When AlN, layered hexagonal, buckling suppressed by constraint, cation-site dopants Zn (8.33%) and Hf (8.33%) (wz (0001) in-plane lattice, ε∥ = +1%, 1 SQS, Al40Zn4Hf4N48) is calculated with r2SCAN+rVV10, the mean Bader charge on Al atoms is 2.52 e, the mean Bader charge on Zn atoms is 1.13 e, the mean Bader charge on Hf atoms is 2.33 e and the mean Bader charge on N atoms is -2.39 e.